Computed values

Y8As3S4 (C2/m) was studied in r²SCAN, where its ρ equals 4.95 g/cm³, its E_compound − E_competing phases equals 21 meV per atom, its cohesive energy equals 5.50 eV/atom and its Fermi-level density of states equals 0.36 per eV per atom.